Computed values

crystal  symmetry  functional  result  measured
Ga$_{2}$FeMn  P4/mmm, no. 123  r2SCAN+rVV10  shear modulus 68 GPa; Young's modulus 172 GPa  -
BeLi$_{2}$I$_{4}$(100)  I$\bar{4}$2m, no. 121  r2SCAN+rVV10  surface energy 0.23 J/m²  -
La3Au8Al3  Immm  anisotropic Eliashberg theory in r2SCAN  superconducting temperature by anisotropic Eliashberg theory in r2SCAN 0.9 K  -
Bi$_{2}$SrO$_{4}$  C2/m, no. 12  an optimally tuned hybrid with spin-orbit coupling  calculated band gap 4.07 eV  -
Au$_{3}$Ca$_{4}$Sb  I4/mmm, no. 139  r2SCAN+rVV10  volume 24.3 Å³ per atom  -
TiP-type hafnium phosphide  -  DFT (r2SCAN)  density 9.68 g/cm³; energy above competing phases -151 meV/atom; cohesive energy 6.31 eV/atom; states at Fermi level 0.27 per eV per atom  density 9.742 g/cm³ (X-ray)
chalcopyrite BeSiAs$_{2}$  I$\bar{4}$2d, no. 122  r2SCAN+rVV10  magnetic moment 0.00 μB per atom  -
VZn$_{2}$N$_{3}$  Cmc2$_{1}$, no. 36  DFT (r2SCAN)  magnetic moment 0.00 μB per atom  -